Calculated properties

PBEsol gives Hf2Ir in P4/mmm an atomic volume of 18.4 Å³ per atom.
PBEsol gives ordered CdSe0.5S0.5 in P-4m2, No. 115 ((4,4) superlattice) an atomic volume of 26.4 Å³ per atom.